{"compound": "CsAgZnCl4", "space_group": "P21/m", "method": "r2SCAN+rVV10", "ΔHf [eV atom⁻¹]": -1.5}
{"compound": "C22H36N4O8", "space_group": "P-1", "method": "r2SCAN+rVV10", "ΔHf [eV atom⁻¹]": -0.3}
{"compound": "YMgCo2Ni2", "space_group": "Imm2", "method": "r2SCAN", "ΔHf [eV atom⁻¹]": -0.2}
{"compound": "Co-Rh compound Co5Rh", "space_group": "Amm2", "method": "r2SCAN", "ΔHf [eV atom⁻¹]": 0.0}
{"compound": "Nb2Ni4Zn3", "space_group": "P-3m1", "method": "r2SCAN", "ΔHf [eV atom⁻¹]": -0.2}
{"compound": "Ti-W compound TiW3", "space_group": "Immm", "method": "r2SCAN", "ΔHf [eV atom⁻¹]": -0.1}
{"compound": "LiPmGeO4", "space_group": "Pbcn", "method": "r2SCAN", "ΔHf [eV atom⁻¹]": -2.7}
{"compound": "Y-Zr-In compound Y12ZrIn3", "space_group": "P4/mmm", "method": "r2SCAN", "ΔHf [eV atom⁻¹]": -0.2}